Simulation summary

According to PBEsol, NiFeIr₂ (I4̄m2, no. 119) has a calculated band gap E_g of 0.0 eV.
According to PBEsol, SnBi₂SrO₆ (R3, no. 146) (at 4 GPa) has a calculated band gap E_g of 2.9 eV.
According to HISS, HfRhPdSn (F-43m) has a calculated band gap E_g of 0.0 eV.
According to LDA, RhCaO₆I (P312, no. 149) has a calculated band gap E_g of 1.5 eV.
In the lab, unstrained SnS (orthorhombic, Pnma) shows a band gap of 1.09 eV (300 K, direct). According to HSE06, SnS (Pnma) (-1.2% uniaxial strain along [001]) has a calculated band gap E_g of 0.9 eV.
According to r²SCAN, Mn2CoSn (F-43m) (-1.2% uniaxial strain along [111]) has a calculated band gap E_g of 0.0 eV.
At the HSE06 level, zinc pyrophosphate (C2/c, no. 15) shows a calculated band gap E_g of 6.0 eV.
At the PBEsol level, Pt₂Cs₄S₂TeSe (Cm, no. 8) shows a calculated band gap E_g of 1.0 eV.